Calculated properties

| compound | space group | system | functional | remark | result |
|---|---|---|---|---|---|
| ordered Ga0.75Al0.25As0.25Sb0.75 | P3m1, no. 156 | - | WC | - | average DOS within approximately ±0.2 eV of the Fermi level 0.042 states/eV per atom |
| Ga3RuC4 | Immm | - | PBEsol | - | average DOS within approximately ±0.2 eV of the Fermi level 0.175 states/eV per atom |
| Ni6CoPd | R-3m, no. 166 | at 20 gigapascals | r²SCAN | - | average DOS within approximately ±0.2 eV of the Fermi level 0.907 states/eV per atom; degree of spin polarisation around E_F -68.47 %; largest local magnetic moment (spin contribution) 2.045 μB |
| IrPd | R-3m, no. 166 | biaxially strained by +2.4% in the (0001) plane | r²SCAN | doubtful: the average over energy may be far from the value at the Fermi level itself, and can even change the other way | average DOS within approximately ±0.2 eV of the Fermi level 1.159 states/eV per atom |
| ordered LiAgSnSb1.5As0.5 | Fmm2, no. 42 | - | r²SCAN | - | average DOS within approximately ±0.2 eV of the Fermi level 0.142 states/eV per atom |
| InCdTeSe | P4/mmm, no. 123 | - | PBE | - | average DOS within approximately ±0.2 eV of the Fermi level 0.221 states/eV per atom; average v_F 11.42 10⁵ m/s |
| δ-AuSn | P63/mmc | at 4 GPa | LDA (VWN)+SOC | - | average DOS within approximately ±0.2 eV of the Fermi level 0.311 states/eV per atom; average v_F 10.99 10⁵ m/s |
| GeMoCSn | Pmm2, no. 25 | - | PBE | - | average DOS within approximately ±0.2 eV of the Fermi level 0.528 states/eV per atom; average v_F 4.466 10⁵ m/s |
| AlLu3N | Pm-3m, no. 221 | - | PBE | - | average DOS within approximately ±0.2 eV of the Fermi level 0.371 states/eV per atom |
| SnHgN2 | R3m, no. 160 | uniaxial strain ε = +2.4% along [11-20] | PBEsol | - | average DOS within approximately ±0.2 eV of the Fermi level 0.235 states/eV per atom; average v_F 1.835 10⁵ m/s; elastic strain energy 1.783 meV/atom; uniaxial normal stress (compression negative) 1.623 GPa |
| Pb4C3Ge | Amm2, no. 38 | +2% axial strain along [001] at fixed cross-section | PBEsol | - | average DOS within approximately ±0.2 eV of the Fermi level 0.202 states/eV per atom; elastic strain energy 2.604 meV/atom; uniaxial normal stress (compression negative) 2.015 GPa |
| Cu6TaTi | Pmm2, no. 25 | +3.6% shear, axes [100] and [001] | r²SCAN | - | average DOS within approximately ±0.2 eV of the Fermi level 0.454 states/eV per atom; elastic strain energy 2.351 meV/atom; τ 1.572 GPa |